Calculated properties

ecandrewsite (zinc metatitanate), +2.25% [0001] uniaxial strain, lateral dimensions fixed by DFT-PBEsol (remark: without LO-TO splitting) → maximum zone-center phonon frequency (no LO-TO splitting) 677 cm^-1